Calculated properties

1. SrCa5Ge2Se4S4 in Cm: r²SCAN+rVV10 heat of formation -1.84 eV per atom
2. monoclinic MoTeO₆ in Pc: HSE06 hybrid DFT theoretical bandgap energy 3.04 eV
3. triclinic SrMnSiO₅ in P-1, V_O⁰, oxygen-rich environment: r2SCAN meta-GGA E_form 2.53 eV
4. monoclinic Zr₂AsN₂ in C2/c: r2SCAN meta-GGA bulk modulus B_0 135 GPa
5. trigonal BaSe₃S₄ in P3: DFT (PBEsol) heat of formation -0.51 eV per atom
6. coesite (SiO₂): r2SCAN meta-GGA modulus of rigidity (G) 62 GPa, Young's modulus E 156 GPa [measured: shear modulus = 61.6 GPa (coesite, 298 K, Voigt-Reuss-Hill average), Young's modulus = 157.06 GPa (coesite, 298 K, isotropic aggregate average from single-crystal elastic constants)]
7. orthorhombic YScGa₂ in Cmcm, elements: metals: r2SCAN meta-GGA lowest antisite pair formation energy 0.79 eV
8. triclinic MgMo₃F₂₀ in P-1: r²SCAN+U+rVV10 modulus of rigidity (G) 11 GPa, Young's modulus E 28 GPa
9. (211) tetragonal Pt₂AuAl surface in P4/mbm: r2SCAN meta-GGA surface formation energy 1.61 J/m^2
10. triclinic Ag₈HgCdIn₇AsTe₇S₇ in P1, spin-paired calculation: HSEsol theoretical minimum vertical gap between the valence and conduction bands 1.19 eV, calculated density 5.81 g/cm³
11. trigonal Hf₁₁N₁₂ in P-3m1: r2SCAN meta-GGA weighted surface energy of the Wulff shape 0.62 J/m^2, relative area of the most exposed facet family in the Wulff construction 77 %, flatness of the Wulff polyhedron 6.52, elongation of the Wulff polyhedron 1, sphericity of the Wulff shape 0.53, 5 nm particle formation energy -1.720 eV per atom
12. (112) monoclinic CuBeGaSe₃ surface in Cm: r2SCAN meta-GGA surface formation energy 0.46 J/m^2